When Au substituting for Ge (6-fold site) in Ge3N4 in I41/amd (1 in 12) is calculated with optB88-vdW (remark: doubtful: it includes the strain energy of another functional's geometry), the ΔE_sub is 4.05 eV.
We ran rev-vdW-DF2 on MgCdI4 in P2/m, no. 10 and found that its atomic volume is 35.3 Å³/atom.
We ran DFT-PBEsol on Cl substituting for F (site 5 of 5) in AgSeF5 in Cc (1 in 20) and found that its lattice parameter a is 8.980 Å, its unit-cell edge length b is 7.109 Å, its c-axis lattice parameter is 8.418 Å and its lattice volume change on a per-atom basis is 10.81 %.
We ran DFT-r2SCAN on Si_N in CsC2N2I3 in Pmmn, no. 59 (substitution level 1/8) and found that its net spin magnetisation per cell is 1 μ_B and its largest single-site spin moment (m_max) is 0.277 μ_B.